Relaxed structures from a DFT study of interstitial F at the Ga core of the 30° Shockley partial in GaAs (F-43m)

They can include metastable forms and reference structures, such as a clean host or a free molecule. Learned potentials proposed many of the starting structures, and made any amorphous part.

The defect in the dipole's cell (As288FGa288, charge -3), relaxed in r2SCAN:
577
Lattice="21.4436 -19.6645 0.9696 20.3312 19.6645 -0.8532 0 0 16.0337" pbc="T T T"
As 12.497 9.392 -0.352
Ga 28.727 10.239 -0.283
As 17.194 6.129 -0.188
As 24.155 6.122 -0.152
Ga 19.513 6.941 -0.153
Ga 26.462 6.94 -0.204
As 19.489 9.395 -0.164
As 26.43 9.391 -0.205
Ga 14.825 10.225 -0.237
Ga 21.806 10.211 -0.155
As 14.845 12.686 -0.218
Ga 24.223 3.669 -0.099
As 21.811 12.665 -0.119
Ga 17.177 13.493 -0.131
Ga 24.124 13.488 -0.143
As 17.233 15.947 -0.059
As 24.158 15.941 -0.066
Ga 15.156 0.392 0.037
Ga 22.036 0.398 0.042
Ga 19.566 16.773 -0.018
As 12.893 -0.436 0.065
Ga 26.843 -2.863 0.247
Ga 12.95 -2.89 0.264
As 29.29 -6.941 0.405
As 31.645 -3.592 0.413
Ga 10.728 -6.25 0.472
Ga 31.621 -6.072 0.5
As 10.714 -3.845 0.474
As 8.396 -6.995 0.606
Ga 6.13 -2.872 0.743
Ga 34.031 -2.819 0.804
As 6.216 -0.41 0.934
Ga 3.959 0.418 0.977
As 41.203 -0.428 1.11
Ga 38.921 0.407 1.16
As 4.227 2.875 1.213
As 34.164 -0.37 1.269
Ga 6.594 3.665 1.29
As 6.641 6.133 1.378
Ga 34.491 3.753 1.508
As 34.525 6.194 1.539
Ga 8.986 6.925 1.55
Ga 11.329 10.255 1.619
As 11.416 2.793 1.675
As 32.192 2.995 1.677
As 13.688 6.117 1.72
Ga 29.908 7.007 1.677
As 29.891 9.443 1.699
Ga 13.73 3.655 1.789
Ga 27.686 3.673 1.85
As 27.624 6.132 1.792
Ga 16.012 6.943 1.801
As 15.998 9.402 1.78
As 22.963 9.389 1.845
Ga 18.323 10.215 1.838
Ga 25.273 10.207 1.809
As 25.266 12.655 1.844
As 18.435 2.855 1.902
As 25.385 2.854 1.912
Ga 20.744 3.669 1.916
As 20.681 6.123 1.86
Ga 22.994 6.937 1.853
As 18.337 12.671 1.873
Ga 20.658 13.489 1.895
As 9.513 -0.611 1.95
As 23.224 -0.42 2.049
As 30.047 -0.414 1.96
Ga 11.702 0.359 2.048
Ga 18.578 0.404 2.048
Ga 25.527 0.4 2.012
As 20.706 15.943 1.976
Ga 23.026 16.777 1.961
As 16.29 -0.418 2.076
As 18.728 -16.79 2.209
Ga 21.04 -15.961 2.18
As 21.038 -3.686 2.19
Ga 16.398 -2.87 2.201
Ga 23.348 -2.872 2.197
As 21.106 -13.503 2.254
Ga 16.498 -12.667 2.312
Ga 23.428 -12.686 2.267
As 16.501 -10.217 2.334
As 23.449 -10.228 2.292
Ga 18.809 -9.405 2.291
Ga 25.775 -9.416 2.339
As 18.787 -6.953 2.271
As 25.766 -6.958 2.31
Ga 14.154 -6.149 2.337
Ga 21.097 -6.139 2.258
As 14.108 -3.7 2.274
As 28.051 -3.679 2.289
Ga 30.381 -2.828 2.337
Ga 28.093 -6.135 2.382
Ga 32.177 0.65 2.376
As 30.449 -10.26 2.483
Ga 11.879 -9.436 2.456
As 11.866 -7.003 2.478
As 32.793 -6.934 2.542
Ga 9.552 -2.963 2.463
Ga 7.239 -6.186 2.629
As 7.252 -3.752 2.699
Ga 35.138 -6.142 2.752
As 35.186 -3.685 2.824
Ga 37.543 -2.894 2.933
Ga 7.534 0.384 2.933
As 2.827 -0.423 2.972
Ga 0.551 0.415 3.03
As 37.787 -0.437 3.149
Ga 35.502 0.359 3.233
As 7.788 2.831 3.3
As 35.618 2.853 3.456
Ga 10.165 3.587 3.602
As 10.163 6.075 3.587
Ga 33.377 7.003 3.56
Ga 31.09 3.847 3.693
As 31.05 6.264 3.681
Ga 12.491 6.93 3.695
As 12.495 9.406 3.65
Ga 28.736 10.236 3.725
As 14.933 2.845 3.833
As 28.846 2.859 3.845
As 17.192 6.125 3.821
Ga 26.467 6.947 3.803
As 19.489 9.394 3.844
As 26.433 9.398 3.802
Ga 14.826 10.224 3.774
As 14.845 12.686 3.804
As 21.918 2.853 3.932
Ga 17.249 3.669 3.885
Ga 24.221 3.668 3.91
As 24.16 6.123 3.856
Ga 19.511 6.939 3.857
Ga 21.807 10.212 3.853
As 21.814 12.667 3.889
Ga 17.177 13.491 3.881
Ga 24.129 13.49 3.865
As 24.171 15.944 3.939
Ga 22.058 0.4 4.041
Ga 28.925 0.375 3.989
As 17.234 15.946 3.973
Ga 19.564 16.774 3.997
As 12.807 -0.441 4.11
As 19.762 -0.416 4.056
As 26.636 -0.423 4.061
Ga 15.096 0.395 4.059
As 22.187 -16.785 4.175
Ga 17.578 -15.966 4.23
Ga 24.52 -15.96 4.191
As 17.569 -3.688 4.208
As 24.532 -3.692 4.222
Ga 19.868 -2.868 4.181
As 17.64 -13.505 4.298
As 24.588 -13.501 4.273
Ga 19.951 -12.685 4.267
Ga 26.924 -12.693 4.34
As 19.966 -10.228 4.292
Ga 15.345 -9.403 4.347
Ga 22.283 -9.412 4.292
As 15.322 -6.957 4.332
As 22.266 -6.957 4.271
Ga 17.625 -6.138 4.274
Ga 24.587 -6.145 4.299
Ga 12.94 -2.889 4.277
Ga 26.853 -2.869 4.26
As 13.045 -10.229 4.437
As 26.952 -10.227 4.356
As 29.299 -6.934 4.413
As 31.661 -3.582 4.418
Ga 29.288 -9.409 4.462
Ga 10.696 -6.168 4.484
Ga 31.633 -6.065 4.51
As 10.661 -3.724 4.489
As 8.392 -6.989 4.614
Ga 6.157 -2.895 4.745
Ga 34.052 -2.845 4.846
As 6.311 -0.433 4.9
Ga 32.262 0.649 4.862
Ga 4.029 0.412 4.968
As 41.166 -0.425 5.131
Ga 38.881 0.411 5.197
As 4.24 2.872 5.217
As 34.389 -0.427 5.267
Ga 6.601 3.67 5.292
As 6.645 6.136 5.381
Ga 34.513 3.761 5.474
As 34.533 6.2 5.538
As 32.232 2.978 5.642
Ga 8.989 6.924 5.558
Ga 11.328 10.256 5.628
As 11.395 2.795 5.681
As 13.682 6.113 5.727
Ga 29.903 7.014 5.711
As 29.889 9.449 5.718
Ga 13.721 3.647 5.8
Ga 27.678 3.679 5.834
As 27.62 6.137 5.802
Ga 16.008 6.936 5.808
As 15.998 9.394 5.787
Ga 18.323 10.211 5.846
Ga 25.272 10.204 5.818
As 18.438 2.856 5.91
As 25.38 2.853 5.921
Ga 20.747 3.669 5.926
As 20.682 6.123 5.868
Ga 22.995 6.936 5.86
As 22.962 9.389 5.853
As 18.339 12.666 5.882
As 25.264 12.652 5.856
Ga 20.66 13.488 5.902
As 30.251 -0.354 5.962
Ga 18.591 0.405 6.041
As 20.715 15.942 5.982
Ga 23.033 16.779 5.966
As 16.306 -0.42 6.059
As 23.2 -0.423 6.071
Ga 11.589 0.362 6.087
Ga 25.492 0.398 6.053
As 18.721 -16.786 6.219
Ga 21.036 -15.96 6.19
As 21.037 -3.687 6.198
Ga 16.401 -2.872 6.202
Ga 23.348 -2.875 6.204
As 21.105 -13.501 6.263
Ga 16.504 -12.663 6.316
Ga 23.427 -12.682 6.276
As 16.503 -10.214 6.342
As 23.452 -10.223 6.3
Ga 18.811 -9.403 6.299
Ga 25.78 -9.409 6.348
As 18.786 -6.952 6.281
As 25.777 -6.949 6.318
Ga 14.157 -6.151 6.34
Ga 21.096 -6.139 6.266
As 14.111 -3.703 6.276
As 28.078 -3.658 6.296
Ga 28.108 -6.12 6.39
Ga 30.413 -2.79 6.351
As 30.45 -10.261 6.493
Ga 11.879 -9.437 6.45
As 11.867 -7.004 6.452
As 32.79 -6.933 6.557
Ga 7.236 -6.191 6.644
Ga 9.536 -2.97 6.557
As 7.238 -3.758 6.727
Ga 35.13 -6.134 6.774
As 35.161 -3.68 6.879
Ga 37.511 -2.88 6.953
As 9.573 -0.604 7.015
As 2.848 -0.42 6.952
Ga 0.569 0.415 7.017
Ga 7.396 0.395 6.965
As 37.723 -0.418 7.188
Ga 35.45 0.478 7.303
As 7.763 2.832 7.309
As 35.613 2.931 7.467
Ga 10.154 3.575 7.619
As 10.156 6.065 7.598
Ga 33.374 6.992 7.566
Ga 31.094 3.738 7.684
As 31.068 6.189 7.676
Ga 12.486 6.924 7.702
As 12.493 9.397 7.656
Ga 28.727 10.241 7.735
As 14.94 2.843 7.84
As 28.822 2.878 7.844
As 17.193 6.129 7.83
Ga 26.462 6.94 7.815
As 26.43 9.392 7.812
Ga 14.826 10.213 7.78
As 14.847 12.67 7.808
Ga 29.018 0.429 7.941
As 21.918 2.851 7.943
Ga 17.25 3.674 7.893
Ga 24.223 3.669 7.921
As 24.155 6.123 7.866
Ga 19.512 6.941 7.865
As 19.488 9.395 7.854
Ga 21.806 10.212 7.862
As 21.81 12.666 7.9
Ga 17.177 13.49 7.887
Ga 24.123 13.489 7.875
As 26.708 -0.414 8.039
As 17.241 15.946 7.971
As 24.156 15.942 7.952
Ga 19.571 16.773 8.002
As 12.893 -0.437 8.082
As 19.741 -0.417 8.072
Ga 15.155 0.392 8.053
Ga 22.037 0.398 8.059
As 22.189 -16.786 8.181
Ga 24.523 -15.963 8.196
Ga 17.588 -15.946 8.243
As 17.562 -3.687 8.217
As 24.538 -3.686 8.225
Ga 19.864 -2.869 8.189
As 17.644 -13.491 8.308
As 24.588 -13.504 8.277
Ga 19.954 -12.678 8.276
Ga 26.925 -12.699 8.348
As 19.969 -10.223 8.3
Ga 22.285 -9.409 8.3
As 15.315 -6.959 8.342
As 22.269 -6.954 8.277
Ga 17.619 -6.138 8.284
Ga 24.59 -6.141 8.304
Ga 12.95 -2.89 8.282
Ga 26.862 -2.866 8.265
As 13.034 -10.229 8.444
As 26.951 -10.233 8.364
Ga 15.339 -9.408 8.356
As 29.295 -6.936 8.424
As 31.652 -3.58 8.438
Ga 29.285 -9.41 8.47
Ga 10.728 -6.25 8.489
Ga 31.626 -6.057 8.524
As 10.714 -3.845 8.492
As 8.396 -6.994 8.623
Ga 6.129 -2.873 8.761
Ga 34.003 -2.754 8.903
As 6.214 -0.41 8.952
Ga 3.956 0.417 8.997
As 41.198 -0.427 9.127
As 34.212 -0.312 9.227
Ga 38.915 0.408 9.185
As 4.224 2.873 9.231
Ga 6.592 3.662 9.307
As 6.638 6.128 9.395
Ga 34.481 3.748 9.516
As 34.528 6.191 9.552
Ga 8.984 6.92 9.566
Ga 11.326 10.248 9.632
As 11.415 2.793 9.691
As 32.193 2.973 9.68
As 13.686 6.12 9.734
Ga 29.911 7.004 9.689
As 29.892 9.441 9.713
Ga 13.728 3.657 9.804
As 27.625 6.133 9.809
Ga 16.01 6.943 9.819
As 15.996 9.401 9.801
Ga 25.273 10.207 9.826
As 18.434 2.855 9.919
As 25.388 2.853 9.929
Ga 20.744 3.669 9.933
Ga 27.689 3.674 9.87
As 20.681 6.123 9.877
Ga 22.993 6.937 9.871
As 22.963 9.389 9.862
Ga 18.32 10.215 9.855
As 18.335 12.671 9.893
As 25.266 12.655 9.861
Ga 20.656 13.489 9.913
As 9.514 -0.612 9.97
As 30.061 -0.437 9.987
Ga 25.529 0.398 10.031
As 20.705 15.944 9.998
Ga 23.025 16.776 9.981
As 16.29 -0.418 10.093
As 23.226 -0.421 10.065
Ga 11.702 0.359 10.064
Ga 18.578 0.404 10.065
As 18.723 -16.788 10.226
Ga 21.036 -15.963 10.198
As 21.041 -3.686 10.204
Ga 16.399 -2.87 10.218
Ga 23.353 -2.873 10.208
As 21.104 -13.505 10.271
Ga 16.498 -12.666 10.328
Ga 23.425 -12.69 10.284
As 16.502 -10.216 10.35
As 23.445 -10.232 10.308
Ga 18.81 -9.404 10.307
As 18.788 -6.952 10.287
As 25.76 -6.965 10.325
Ga 21.099 -6.138 10.273
As 14.108 -3.7 10.291
As 28.058 -3.683 10.3
Ga 25.77 -9.422 10.354
Ga 14.154 -6.149 10.354
Ga 28.083 -6.136 10.396
Ga 30.417 -2.855 10.408
Ga 32.207 0.6 10.417
As 30.446 -10.268 10.5
Ga 11.88 -9.439 10.473
As 11.867 -7.005 10.494
Ga 9.552 -2.964 10.48
As 32.782 -6.947 10.567
Ga 7.239 -6.187 10.647
As 7.252 -3.753 10.716
Ga 35.13 -6.154 10.774
As 35.201 -3.712 10.835
Ga 7.533 0.383 10.95
Ga 37.538 -2.895 10.963
As 2.82 -0.423 10.991
F 32.831 -1.724 11.148
Ga 0.54 0.412 11.052
As 37.772 -0.436 11.17
Ga 35.485 0.373 11.26
As 7.787 2.829 11.317
As 35.613 2.865 11.473
Ga 10.164 3.586 11.619
As 10.161 6.073 11.604
Ga 33.379 6.997 11.575
Ga 31.098 3.845 11.691
As 31.052 6.263 11.694
Ga 12.49 6.928 11.711
As 12.493 9.401 11.667
Ga 28.738 10.232 11.741
As 14.932 2.846 11.849
As 17.19 6.126 11.839
Ga 26.468 6.948 11.819
As 26.434 9.398 11.819
Ga 14.821 10.228 11.795
As 14.836 12.687 11.83
As 21.919 2.852 11.948
As 28.853 2.855 11.86
Ga 17.248 3.67 11.903
Ga 24.223 3.668 11.926
As 24.161 6.123 11.872
Ga 19.51 6.94 11.873
As 19.488 9.395 11.861
Ga 21.806 10.212 11.87
As 21.814 12.666 11.906
Ga 17.168 13.494 11.899
Ga 24.128 13.49 11.882
Ga 28.935 0.369 11.997
As 17.228 15.948 12.001
As 24.171 15.944 11.957
Ga 19.556 16.773 12.019
As 12.807 -0.441 12.126
As 19.762 -0.417 12.072
As 26.641 -0.427 12.077
Ga 15.096 0.396 12.075
Ga 22.058 0.399 12.056
As 22.179 -16.789 12.194
Ga 17.572 -15.962 12.249
Ga 24.512 -15.968 12.209
As 17.571 -3.688 12.224
As 24.527 -3.694 12.237
Ga 19.87 -2.868 12.196
As 17.64 -13.502 12.316
As 24.577 -13.511 12.29
Ga 19.95 -12.685 12.283
As 19.965 -10.228 12.308
Ga 22.281 -9.413 12.309
As 15.323 -6.957 12.348
As 22.263 -6.959 12.287
Ga 17.626 -6.138 12.291
Ga 24.583 -6.148 12.313
Ga 12.941 -2.889 12.294
Ga 26.848 -2.876 12.262
Ga 26.912 -12.711 12.357
As 26.931 -10.252 12.373
Ga 15.346 -9.404 12.364
As 29.253 -6.99 12.43
As 13.047 -10.233 12.454
Ga 29.261 -9.448 12.48
Ga 10.697 -6.169 12.5
As 31.531 -3.758 12.492
As 10.662 -3.726 12.506
As 8.393 -6.992 12.63
Ga 31.584 -6.186 12.563
Ga 33.8 -2.717 12.601
Ga 6.157 -2.895 12.762
As 6.31 -0.434 12.917
Ga 32.283 0.693 12.887
Ga 4.027 0.41 12.984
As 41.15 -0.425 13.155
Ga 38.858 0.405 13.223
As 4.239 2.869 13.233
As 34.389 -0.402 13.32
Ga 6.599 3.667 13.309
As 6.642 6.13 13.399
Ga 34.513 3.759 13.5
As 34.537 6.199 13.558
Ga 8.987 6.917 13.577
As 11.395 2.796 13.699
As 32.223 3.009 13.667
As 13.681 6.113 13.745
Ga 29.907 7.009 13.726
As 29.891 9.445 13.736
Ga 11.331 10.235 13.656
Ga 13.721 3.648 13.817
Ga 27.681 3.679 13.844
As 27.621 6.136 13.817
Ga 16.007 6.939 13.827
As 15.997 9.397 13.806
Ga 25.273 10.204 13.835
As 18.438 2.856 13.927
As 25.382 2.852 13.936
Ga 20.747 3.669 13.941
As 20.682 6.123 13.884
Ga 22.995 6.936 13.876
As 22.962 9.388 13.87
Ga 18.322 10.213 13.862
As 18.337 12.667 13.897
As 25.264 12.652 13.872
Ga 20.658 13.487 13.919
As 30.269 -0.369 13.963
As 20.715 15.942 13.999
Ga 23.032 16.779 13.983
As 16.306 -0.42 14.076
As 23.199 -0.424 14.087
Ga 11.591 0.362 14.103
Ga 18.591 0.405 14.057
Ga 25.491 0.396 14.062
As 18.711 -16.79 14.239
Ga 21.028 -15.964 14.209
As 21.037 -3.687 14.216
Ga 16.402 -2.872 14.218
Ga 23.347 -2.875 14.219
As 21.1 -13.505 14.281
Ga 16.504 -12.661 14.334
Ga 23.422 -12.686 14.294
As 23.445 -10.228 14.318
Ga 18.811 -9.402 14.317
As 18.786 -6.952 14.299
As 25.765 -6.956 14.336
Ga 21.096 -6.139 14.284
As 14.112 -3.703 14.293
As 28.043 -3.668 14.319
As 16.504 -10.213 14.36
Ga 25.772 -9.416 14.366
Ga 14.158 -6.151 14.357
Ga 28.094 -6.131 14.407
Ga 30.37 -2.811 14.378
As 30.447 -10.272 14.51
Ga 11.88 -9.439 14.466
As 11.868 -7.006 14.469
As 32.799 -6.966 14.589
Ga 9.537 -2.97 14.573
Ga 7.237 -6.193 14.66
As 7.239 -3.76 14.743
Ga 35.123 -6.082 14.79
As 35.102 -3.628 14.767
Ga 37.459 -2.891 14.969
As 9.574 -0.604 15.026
As 2.847 -0.42 14.969
Ga 0.568 0.413 15.031
Ga 7.397 0.396 14.981
As 37.7 -0.425 15.224
As 7.764 2.831 15.327
Ga 35.416 0.464 15.353
As 35.603 2.918 15.501
Ga 10.155 3.575 15.637
As 10.158 6.065 15.618
Ga 33.375 6.992 15.583
Ga 31.084 3.743 15.701
As 31.067 6.192 15.701
Ga 12.489 6.919 15.725
Ga 29.016 0.423 15.92
As 14.941 2.843 15.857
As 28.819 2.874 15.857
Ga 17.25 3.674 15.909
As 21.918 2.851 15.959
As 19.74 -0.417 16.088
As 26.705 -0.413 16.053
As 22.189 -16.787 16.196
Ga 24.522 -15.963 16.212
As 17.562 -3.687 16.235
As 24.526 -3.688 16.249
Ga 19.863 -2.869 16.206
Ga 17.58 -15.954 16.265
As 17.639 -13.496 16.326
As 24.587 -13.504 16.294
Ga 19.95 -12.682 16.294
As 19.967 -10.225 16.318
Ga 22.282 -9.411 16.319
As 22.266 -6.955 16.296
Ga 17.619 -6.138 16.301
Ga 24.586 -6.143 16.323
Ga 26.924 -12.701 16.364
As 26.949 -10.235 16.381
Ga 15.339 -9.408 16.373
As 15.315 -6.959 16.359
As 13.034 -10.229 16.463
Ga 29.283 -9.414 16.485
